With r²SCAN+rVV10, we obtain for C₆H₈N₂O₄ [#14] an electron mass (along a) of 2.7 m_e and an electron mass (along b) of 9.9 m_e.

With r²SCAN+rVV10, we obtain for Ta₂Se₉ [#2] a volume of 26 Å³ per atom.